DFT results

Crystal; Space group; Case; Theory; Result
RuB2-type OsB2; -; (100)-oriented surface, 4.3 Å film; PBEsol; N(E) within ~0.2 eV of E_F 0.409 states/eV per atom
ordered MoS0.75Se0.75Te0.5; Pm; neutral V_Mo center (site 1 of 4), 24-atom cell; PBE+D3(BJ); "mean radial shift ⟨Δr⟩ of the defect's first neighbours (negative if inward) 0.041 Å; maximum host-atom displacement 0.487 Å"
CaHF; F-43m; (110)-oriented surface, 7.6 Å film; PBE+D3(BJ); electron affinity (EA) 0.67 eV
ordered W0.25Mo0.75SSe; P3m1; neutral V_S center (site 1 of 4), 36-atom cell; PBE+D3(BJ); "calculated max. energy gap near E_F 0.494 eV; calculated HOMO-LUMO energy gap ΔE_HL 0.494 eV"